Calculated properties

compound  symmetry  functional  result  measured
Ba4Cu2O7  P21/c  r2SCAN shifted to the HSE06 gap  long-wavelength limit of the optical refractive index n$_∞$ 2.40; high-frequency dielectric constant 5.74; 589 nm refractive index 2.92; birefringence in the long-wavelength limit 0.061; birefringence (λ = 589 nm) 0.124; absorption threshold for vertical transitions at α = 1 μm⁻¹ 2.19 eV  -
CH$_5$PO$_3$N$_2$  P$\bar{1}$, no. 2  r2SCAN+rVV10  2p orbital population per O atom (occupied states) 5.0; VBM-referenced center of mass of the occupied O 2p partial DOS -2.52 eV; 2p orbital population per N atom (occupied states) 4.1; VBM-referenced center of mass of the occupied N 2p partial DOS -5.06 eV  -
EuRbGeS$_4$  P2$_1$, no. 4  r2SCAN+rVV10  Bader volume averaged over Rb sites 28.3 Å³; Bader volume averaged over Eu sites 18.0 Å³; Bader volume averaged over Ge sites 12.2 Å³; Bader volume averaged over S sites 32.0 Å³  -
Ni$_2$MnMg$_2$  Immm, no. 71  r2SCAN  magnitude of the Mn quadrupole coupling constant 58.1 MHz; highest zero-field quadrupole resonance frequency of the Mn nuclei 16.2 MHz; main component V$_{zz}$ of the EFG tensor at Ni 2.33 ×10²¹ V/m²; η$_Q$(Ni) 0.98; magnitude of the Ni quadrupole coupling constant 9.13 MHz; highest zero-field quadrupole resonance frequency of the Ni nuclei 5.24 MHz  -
Pa$_2$BaNa$_2$O$_7$  I4/mmm, no. 139  r2SCAN  elastic stiffness constant C$_{11}$ 216 GPa; elastic stiffness constant C$_{12}$ 72.9 GPa; elastic stiffness constant C$_{13}$ 56.7 GPa; elastic stiffness constant C$_{33}$ 85.5 GPa; elastic stiffness constant C$_{44}$ 42.8 GPa; elastic stiffness constant C$_{66}$ 45.3 GPa  -
AmBr3  Cmcm  HSE06  computed minimum vertical gap between the valence and conduction bands 1.75 eV  -
yttrium disilicate (Y$_2$Si$_2$O$_7$)  Pnma, no. 62  r2SCAN  bulk modulus K 120 GPa  Y2Si2O7 (γ, P21/c): bulk modulus 112 GPa (ceramic)
Sn$_3$In$_5$Ba$_2$  Ibam, no. 72  r2SCAN  main component V$_{zz}$ of the EFG tensor at Ba 1.08 ×10²¹ V/m²; η$_Q$(Ba) 0.33; magnitude of the Ba quadrupole coupling constant 6.18 MHz; highest zero-field quadrupole resonance frequency of the Ba nuclei 3.14 MHz  -